slab model of the antipolar orthorhombic Pbca HfO<sub>2</sub> (011) surface (free-standing, 8 cation layers), indexed on a 10.0 × 5.2 × 5.0 Å cell, with 6 H2O taken up on each face per 72 Å² cell / r²SCAN on r²SCAN+rVV10 geometries (remark: not checked against measurements) / ΔE vs. bulk m-phase (P21/c) and free H<sub>2</sub>O at 0 K -2.2 meV per cation / total energy of the corresponding bulk phase relative to the bulk m-phase (P21/c) 44.1 meV per cation